GGA-PBEsol run on Hf2TiN2 [C2/m], (001) surface, 5.6 Å film finished: work function = 3.08 eV